Calculated properties

formula	system	functional	remark	vacuum level (VL) shift due to the adsorbate, referenced to the adsorbate-free surface [eV]
(101) face of alpha-cristobalite SiO₂ carrying 4.9 hydroxyls per square nanometre as single silanols	intact adsorbed BuNH2, adsorbate coverage of 0.61 per nm²	r2SCAN on r2SCAN+rVV10 geometries	-	-0.41
amorphous Al₂O₃ with 7.2 OH groups/nm²	intact adsorbed NbCl5, adsorbate coverage of 0.90 per nm²	r2SCAN on r2SCAN+rVV10 geometries	one small patch, and a learned potential made the glass; the surface is metastable, as it has a lower form	0.81